DFT results

According to HSE06, Zn substituting for In in ScInS2 in R-3m (1 in 7) (remark: doubtful: it includes the strain energy of another functional's geometry) has a ΔE_sub of 1.36 eV.
According to Stillinger-Weber (force field), Hg₆Cd₂SeS₃Te₄ in Pm has a polycrystalline shear wave velocity of 1.569 km/s and a Debye temperature (elastic) of 169.6 K.
At the r²SCAN level, I substituting for Se (site 1 of 3) in Be2Zn5S4Se3 in R3m (1 in 9) shows a ΔE_sub of 3.01 eV.
According to r²SCAN, a (010)-oriented InAlTe₃ surface in Cc (19.3 Å film) has a surface energy of 0.33 J m-2.
At the r²SCAN level, Zr₃Co₂PtAl₃ in P6̄2m shows an atomic volume of 16.4 Å^3/atom.
According to PET-OMat-S (machine-learned potential), a neutral vacant As site in SrAu₄As₂ in P4₂/mnm (28-atom cell, from the pure elements) has an E_f of 0.32 eV.
At the HSE12s level, the (010) surface of CuCdGaS3 in Cm (3.8 Å film) shows a calculated E_gap of 2.96 eV.
According to AM05, MgLu₂B₆ in P6/mmm has a calculated E_gap of 0.00 eV.